[HSE06 hybrid DFT] Rb2H2S (I4/mmm): lattice constant a = 5.628 Å, lattice constant c = 7.540 Å, density = 2.851 g/cm³, mean distance to the nearest neighbour = 2.255 Å
[GGA-PBEsol] Ag5 Sb1 Zr1 (P4/mmm): density of states within about 0.2 eV of the Fermi level = 0.655 states/eV per atom
[r2SCAN meta-GGA] rocksalt HfN (Fm-3m), under biaxial strain of +2% in the (111) plane, other dimensions fixed: mean distance to the nearest neighbour = 2.293 Å, shortest distance from Hf to its first shell of neighbours = 2.293 Å, longest distance from Hf to its first shell of neighbours = 2.293 Å
[PET-MAD-S 1.6 (machine-learned potential)] Hg1 Rb2 Se1 (Fm-3m): shear modulus (Hill average) = 8.15 GPa, Young's modulus (Hill average) = 20.78 GPa, elastic constant C11 = 21.77 GPa, elastic constant C12 = 12.16 GPa, elastic constant C44 = 11.61 GPa, Poisson's ratio (Hill average) = 0.275
[PET-OMAD-S+D3(BJ) (machine-learned potential)] 1T-SnSSe, +2% [11-20] uniaxial strain (remark: doubtful: it relaxed to a cell whose proportions differ from the given one's by over 8%): energy relative to the unstrained cell = 2.456 meV/atom, uniaxial stress, positive in tension = 1.746 GPa
[AM05] ordered Mg0.5Cd0.5S (P3m1): energy relative to the P-4m2 structure = -3.68 meV/atom
[r2SCAN+rVV10] ordered MgSi0.5Ge0.5Sb2 (I-4): mean electron mass = 0.37 electron masses
[OFR2] Fe2 Hf3 Ni1 (P4/mmm), +1% [100] uniaxial strain: volume = 15.1 Å³ per atom
[PET-OMat-S (machine-learned potential)] Mg2CdZnTe4 (Cm), -1.5% uniaxial strain along [010]: volume = 33.5 Å³ per atom
[r2SCAN meta-GGA] Cl1 Sb1 Sr4 Te2 (I4/mmm), under biaxial strain of +1.2% in the (100) plane: energy relative to the unstrained cell = 2.390 meV/atom, mean in-plane stress, positive in tension = 0.846 GPa
[GFN1-xTB (tight binding)] Ni1 Si2 (Fm-3m), under biaxial strain of -0.75% in the (110) plane: lowest optical phonon at the zone centre (negative if imaginary) = 170.9 cm⁻¹
[HSE06 hybrid DFT] Al4 Au1 Cu1 (I422): lowest optical phonon at the zone centre (negative if imaginary) = 88.35 cm⁻¹